Within HSE06, MgZn$_{4}$Se$_{2}$Te$_{3}$ [R3m] (-2% uniaxial strain along [1-100]) is found to have a unit cell dimension a of 4.200 Å, a length of lattice vector c of 52.73 Å, a crystal density of 5.043 g/cm3, a nearest-neighbor distance averaged over all atoms of 2.562 Å, a shortest bond length from Mg to its first coordination sphere of 2.704 Å and a distance from Mg to its farthest first-shell neighbor of 2.793 Å.